[PBE] ordered Ge0.2Si0.8C [I-4m2]: hole mass (harmonic mean over directions) = 0.465 m_e, shear modulus (Hill average) = 177.8 GPa, Young's modulus (Hill average) = 413.4 GPa, elastic constant C11 = 474.6 GPa, elastic constant C12 = 17.68 GPa
[rSCAN] gahnite (ZnAl2O4) (remark: doubtful): hole mass (harmonic mean over directions) = 0.937 m_e
[PBE] GeSi2N4 [Pm]: hole mass (harmonic mean over directions) = 1.203 m_e
[vdW-DF-cx] ordered Sn0.5Si0.5O2 [P2]: hole mass (harmonic mean over directions) = 4.746 m_e